Calculated properties

## Ge-I, (As(Ge)–v(Ge)) defect complex, at the measured lattice, charge 0, spin 1/2, about Cs symmetry, nucleus: Ge with 3 Ge at 2.47 to 2.48 Å, with the most spin
PBEsol on HSE06 geometries results
remark: probably depends on the cell's size; sensitive to the k-mesh
net spin on the atom (in its Voronoi cell): 0.191 electrons